optB86b-vdW on r2SCAN geometries predicts that molybdenum diffusion via vacancies in cubic NiAl [Pm-3m] (substitutional on the Ni site, paired with V_Ni) (remark: not checked against measurements) has an impurity–vacancy binding energy (positive if attractive) of 0.10 eV.